First-principles data

We ran r2SCAN on KEuW2O8 (No. 15) and found that its C46 is -14.6 GPa.
When Ca2Rh4InAs3 (P-4m2) is calculated with r2SCAN, the NN Rh–As separation is 2.37 Å, the NN Rh–In separation is 2.62 Å and the NN Ca–Rh separation is 3.15 Å.
We ran r2SCAN+rVV10 on Sb2S3 (No. 2) and found that its in-plane effective electron mass m*e,∥ is 1.1 m0, its electron DOS mass mde is 0.80 m0, its effective DOS Nc (T = 300 K) is 1.8e+19 cm⁻³, its E_CB2 − E_CB1 is 0.20 eV, its hole effective mass is 1.3 m0 and its in-plane hole mass is 1.4 m0.
When YV6Ge6 (No. 191) is calculated with r2SCAN, the formation energy per atom is -0.47 eV atom⁻¹.
We ran r2SCAN on HfTa3Si2 (No. 42) and found that its C11 is 351 GPa, its C12 is 132 GPa, its C13 is 122 GPa, its C22 is 381 GPa, its C23 is 113 GPa and its C33 is 389 GPa.
We ran r2SCAN on EuAgW2O8 (No. 12) and found that its EFG tensor eigenvalue Vzz for Ag is -7.16 ×10²¹ V/m² and its EFG asymmetry parameter η at the Ag site is 0.30.
We ran r2SCAN on Zr6PdGa (No. 200) and found that its interband part of Im ε(ω) at a photon energy of 3 eV is 10 and its interband part of Im ε(ω) at a photon energy of 5 eV is 7.2.
We ran r2SCAN shifted to the HSE06 gap on PbLuAuS3 (No. 63) and found that its RI at 589 nm (along a) is 3.13, its real part of the refractive index for E ∥ b at 589 nm is 3.47 and its refractive index at 589 nm for light polarized along c is 3.34.
We ran HSE06 on HfSnF6 (No. 13) and found that its calculated Eg (direct) is 5.19 eV, its calculated energy gap including spin-orbit interaction is 5.15 eV and its calculated smallest direct gap including spin–orbit coupling (SOC) is 5.15 eV.
We ran r2SCAN on B2 TiRh (No. 221) and found that its spectral position of the reflectivity minimum is 650 nm and its R at the reflectance dip is 37 %.
When C4H5ON2Br (No. 2) is calculated with r2SCAN+rVV10, the hydrostatic pressure coefficient of the energy gap is -198 meV/GPa, the calculated band gap volume deformation potential is 2.31 eV, the calculated logarithmic volume derivative of the minimum direct bandgap is 2.31 eV and the bulk modulus is 11.6 GPa.
When CaY2RhO6 (No. 14) is calculated with r2SCAN, the C11 is 248 GPa, the C12 is 141 GPa, the C13 is 94.1 GPa, the C22 is 289 GPa, the C23 is 111 GPa and the C33 is 191 GPa.
We ran r2SCAN+rVV10 on SrYbCd2Bi4 (No. 107) and found that its interband part of Im ε(ω) at a photon energy of 0.5 eV is 69, its interband part of Im ε(ω) at a photon energy of 0.75 eV is 19, its interband part of Im ε(ω) at a photon energy of 1 eV is 12, its interband part of Im ε(ω) at a photon energy of 1.25 eV is 13, its interband part of Im ε(ω) at a photon energy of 1.5 eV is 13 and its interband part of Im ε(ω) at a photon energy of 2 eV is 18.
We ran r2SCAN on Hf2Ir3Al (No. 194) and found that its calculated electronic band gap is 0.00 eV.
When K2CoSiO4 (No. 29) is calculated with r2SCAN+U, the a-axis hole effective mass is 14 m0 and the hole effective mass along [010] is 34 m0.
We ran r2SCAN on Zr2MnIr3 (R-3m) and found that its shear modulus of elasticity is 107 GPa, its modulus of elasticity in tension is 276 GPa, its Poisson's ratio (μ) is 0.29, its ρ_calc is 13.7 g/cm^3, its bulk modulus is 220 GPa and its universal elastic anisotropy (AU) is 0.29.